PBEsol run on Zn₆TiO₈ in Fm3̄m finished: V/N = 10.3 Å³ per atom
LAK run on Zr₃CuPd₂Al₃ in P6̄2m (remark: doubtful: it includes the strain energy of another functional's geometry) finished: ΔEf = -0.60 eV atom⁻¹